Simulation summary

| Compound | Symmetry | Case | Method | Remark | Result |
|---|---|---|---|---|---|
| Zr3ZnO | Cmcm | - | HSE | - | computed bandgap energy 0.00 eV |
| SnHgS2 | P-3m1 | (11-20) surface, 10.9 Å film | HSE | doubtful | vacuum work function 4.36 eV |
| HfSn<sub>3</sub>S<sub>8</sub> | Pm | neutral tin vacancy (VSn) (site 1 of 3), 24-atom cell | r2SCAN+D3(BJ) | - | average displacement of first-nearest-neighbor atoms away from the defect site -0.275 angstrom; largest atomic shift in the host crystal 1.303 angstrom |
| Sn<sub>2</sub>GeSi<sub>9</sub> | Pmm2 | neutral silicon vacancy (VSi) (site 5 of 9), 48-atom cell, from the pure elements | MS-PBEl | doubtful: it includes the strain energy of another functional's geometry | energy of formation 3.35 eV |
| (100) Fr<sub>2</sub>WOCl<sub>5</sub> surface | I4mm | 14.3 Å film | GGA-PBEsol | doubtful: the cell isn't fully relaxed | vacuum work function 4.32 eV |
| Ti<sub>9</sub>Zn<sub>3</sub>C<sub>2</sub>N | P-3m1 | - | r²SCAN | - | electronic density of states near the Fermi level (within about 0.4 eV) 0.600 states/eV per atom; excess enthalpy over a mechanical mixture of Pm-3m Ti<sub>3</sub>ZnN and Pm-3m Ti<sub>3</sub>ZnC -2.020 meV atom⁻¹ |
| Mg<sub>3</sub>RhPt<sub>2</sub>In<sub>3</sub> | P31m | - | HSE | - | electronic density of states near the Fermi level (within about 0.4 eV) 0.357 states/eV per atom |
| Sr2Pd4GeAs3 | C222 | Na substituting for Sr, 1 in 6 | r²SCAN | - | a 6.216 angstrom; length of lattice vector b 6.213 angstrom; unit cell dimension c 10.21 angstrom; mean distance between the dopant and its 16 nearest neighbours 3.345 angstrom; relative change in volume per atom -0.782 % |
| Al<sub>3</sub>InGa<sub>6</sub>P<sub>10</sub> | P1 | - | GGA-PBEsol | - | direction-averaged hole mass m<sub>h</sub> (harmonic mean) 0.246 m_0; excess enthalpy over a mechanical mixture of Imm2 In<sub>2</sub>Ga<sub>3</sub>P<sub>5</sub> and Imm2 Al<sub>2</sub>Ga<sub>3</sub>P<sub>5</sub> 0.192 meV atom⁻¹ |
| Hf3ZrPd4Ge4 | Cm | - | r²SCAN | - | formation enthalpy -0.80 eV per atom |
| Ba<sub>4</sub>PdZn<sub>3</sub> | Pmm2 | neutral zinc vacancy (VZn) (site 1 of 3), 32-atom cell | r²SCAN | - | electronic density of states near the Fermi level (within about 0.4 eV) 0.854 states/eV per atom |
| ZrTi<sub>2</sub>Nb<sub>2</sub>N<sub>5</sub> | I4mm | - | GGA-PBEsol | - | electronic density of states near the Fermi level (within about 0.2 eV) 0.396 states/eV per atom; isotropic shear modulus μ (Hill approximation) 160.5 GPa; Young's modulus (Voigt–Reuss–Hill average) 408.4 GPa; C11 515.9 GPa; C12 271.0 GPa; C13 137.7 GPa |
| Ga<sub>2</sub>BP<sub>3</sub> | Cm | - | r2SCAN+SOC | - | computed min. direct gap 1.698 eV |
| KNaTeBr<sub>6</sub> | P312 | neutral interstitial lithium (Li<sub>i</sub>), 27-atom cell | r²SCAN | - | largest atomic shift in the host crystal 0.417 angstrom |
| IrRhCo2 | I-4m2 | (100) surface, 5.4 Å film | vdW-DF-cx | - | vacuum work function 4.82 eV |
| TiTaV2O6 | R3 | - | r²SCAN | - | electronic density of states near the Fermi level (within about 0.4 eV) 0.329 states/eV per atom; DOS spin polarization near E<sub>F</sub> -23.14 %; highest spin moment of any atom 2.156 μ_B |
| GeSi<sub>3</sub>C<sub>3</sub>Sn | P3m1 | - | HSEsol | - | electronic density of states near the Fermi level (within about 0.4 eV) 0.086 states/eV per atom |
| Sc4C3 | I-43d | - | HSE | - | conduction-band effective mass 0.24 m_0 |
| TaW<sub>2</sub>MoSe<sub>8</sub> | P-6m2 | neutral selenium vacancy (VSe) (site 1 of 4), 36-atom cell, from the pure elements | rVV10 | - | energy of formation 2.91 eV |
| ZrMn<sub>6</sub>AlInSn<sub>4</sub> | P-6m2 | - | PET-OMat-S (machine-learned potential) | - | bulk modulus B 84 GPa |
| (110) Ti<sub>3</sub>SiO surface | Cmcm | 9.0 Å film | r²SCAN | - | electronic density of states near the Fermi level (within about 0.2 eV) 0.677 states/eV per atom |
| (0001) TaNi<sub>3</sub> surface | R-3m | 19.2 Å film | r2SCAN+rVV10 | - | computed bandgap energy 0.00 eV |
| Ti<sub>4</sub>Mn<sub>16</sub>Al<sub>3</sub>Ga | P-43m | - | PET-OMat-S (machine-learned potential) | - | formation enthalpy -0.26 eV per atom |
| Sc3Ru2Ir | P-3m1 | (10-10) surface, 3.9 Å film | r2SCAN+SOC | doubtful: it includes the strain energy of another functional's geometry | surface energy γ 2.03 J/m² |
| silver tetrachloroaurate | C2/c | freestanding sheet, 2 layers | HSE06+D3 | - | average distance from each atom to its closest neighbor 2.353 angstrom; vertical height h between the lowest and highest atoms 8.588 angstrom; avg. interlayer spacing 5.591 angstrom |
| CaRh2GaSi | I4mm | As substituting for Si, 1 in 5 | HSE | - | ΔE<sub>sub</sub> 0.04 eV |
| (100) Au<sub>4</sub>Ag<sub>5</sub>In surface | C2/m | 7.2 Å film | WC | - | computed bandgap energy 0.00 eV |
| YZnGa<sub>2</sub> | P4/mmm | neutral zinc on the gallium site (ZnGa), 32-atom cell | BEEF-vdW | - | electronic density of states near the Fermi level (within about 0.4 eV) 0.376 states/eV per atom |
| ScGeSb<sub>3</sub>Te<sub>7</sub> | P3m1 | neutral tellurium vacancy (VTe) (site 7 of 7), 36-atom cell | r²SCAN | doubtful | total spin moment m<sub>s</sub> of the cell 0.217 μ_B; highest spin moment of any atom 0.043 μ_B |
| CeNiSb<sub>2</sub> | P4/nmm | neutral nickel vacancy (VNi), 32-atom cell, from the pure elements | GGA-PBEsol | - | energy of formation 0.34 eV |
| Cu<sub>5</sub>Ge | C2/m | - | SevenNet-0 (machine-learned potential) | - | isotropic shear modulus μ (Hill approximation) 22.99 GPa; Young's modulus (Voigt–Reuss–Hill average) 65.07 GPa; Poisson's ratio (Hill) 0.415; longitudinal sound velocity v<sub>l</sub> (polycrystalline) 4.264 km/s; v<sub>t</sub> (polycrystal) 1.627 km/s; θ<sub>D</sub> from the mean sound velocity 237.1 K |
| (110) Pt<sub>2</sub>Ni<sub>3</sub> surface | I4/mmm | 7.6 Å film | r2SCAN+rVV10 | - | electronic density of states near the Fermi level (within about 0.2 eV) 1.079 states/eV per atom; DOS spin polarization near E<sub>F</sub> -55.01 %; highest spin moment of any atom 1.035 μ_B |